Compound  Space group  System  Functional  Remark  Formation enthalpy [eV]
alpha-Si3N4  P31c  neutral Si interstitial, 28-atom cell, Si-rich  DFT (PBE)  doubtful: it includes the strain energy of another functional's geometry  5.94
2H-molybdenum disulphide  -  neutral sulfur interstitial, under +0.75% of biaxial strain in the (0001) plane, 24-atom cell, Mo-rich  r²SCAN+rVV10  -  4.13
ScGaAlN3  P3m1  neutral Al vacancy (site 2 of 2), 36-atom cell, from the pure elements  PET-OMat-S (machine-learned potential)  -  7.32
Ti2TaNbB8  Pmmm  neutral H interstitial, 24-atom cell, from the pure elements  DFT (PBEsol)  -  1.66
NbP (niobium phosphide)  #109  neutral phosphorus vacancy, under +1% of biaxial strain in the (001) plane, 36-atom cell, P-rich  AM05  doubtful: it includes the strain energy of another functional's geometry  4.37
BiSbS3  #8  neutral sulfur vacancy (next to 2 Sb), 30-atom cell, from the pure elements  PBE+D3(BJ)  -  1.61
Sc3GaC  #221  neutral gallium vacancy, 35-atom cell, from the pure elements  PET-OMat-S (machine-learned potential)  -  3.09
cubic gallium(III) nitride  -  neutral hydrogen interstitial defect, 32-atom cell, Ga-rich  DFT (PBE)  -  2.75
Ru3Pt  Imm2  neutral Pt vacancy, 36-atom cell, Ru-rich  DFT (r2SCAN)  -  2.26
GeSi5N8  #82  neutral germanium-on-silicon antisite defect (site 1 of 2), 56-atom cell, from the pure elements  DFT-LDA  doubtful: it includes the strain energy of another functional's geometry  2.75
ThPt2  Fd-3m  neutral Th vacancy, 24-atom cell, Pt-rich  r²SCAN+SOC  doubtful: it includes the strain energy of another functional's geometry  -3.32
Bi2O2Se  I4/mmm  neutral O vacancy, 25-atom cell, from the pure elements  DFT (PBEsol)  -  3.35
Sn3SiC4  #215  neutral carbon vacancy, 32-atom cell, from the pure elements  DFT (PBE)  -  1.49
Ga3AlN2P2  #8  neutral hydrogen interstitial defect, 32-atom cell, from the pure elements  DFT (PBEsol)  -  0.71
GeSe2 (germanium diselenide)  -  neutral germanium vacancy in a sheet, 36-atom cell, Se-rich  PBE+D3(BJ)  doubtful: it includes the strain energy of another functional's geometry  2.20
Lu2Si4TaNbO16  #115  neutral silicon vacancy (site 1 of 3), 24-atom cell, from the pure elements  DFT (PBE)  -  10.45
Cd3SSe2  #8  neutral sulfur vacancy (site 1 of 2), 36-atom cell, from the pure elements  MACE-MPA-0+D3(BJ) (machine-learned potential)  -  2.82
CaMgZn4As4  P-1  neutral Cu interstitial, 30-atom cell, from the pure elements  MACE-MPA-0 (machine-learned potential)  -  0.83
WC-type tantalum arsenide  -  neutral boron interstitial defect, 36-atom cell, As-rich  DFT (PBEsol)  -  2.05
In3AlN4  #6  neutral argon interstitial defect, 32-atom cell, from the pure elements  SevenNet-0+D3(BJ) (machine-learned potential)  -  2.64
GeC7  #215  neutral carbon vacancy (next to 3 C and 1 Ge), 64-atom cell, Ge-rich  PET-OMat-S (machine-learned potential)  -  0.33
GeBiSbSe4  -  neutral selenium-on-germanium antisite defect in a sheet, 28-atom cell, from the pure elements  rev-vdW-DF2  -  1.02
Cu2GaAlO4  #10  neutral gallium vacancy, 32-atom cell, from the pure elements  DFT (PBE)  -  5.51
TiPtGe  R3m  neutral Ti vacancy, under -0.5% of biaxial strain in the (111) plane, 24-atom cell, from the pure elements  DFT (PBE)  doubtful: it includes the strain energy of another functional's geometry  3.85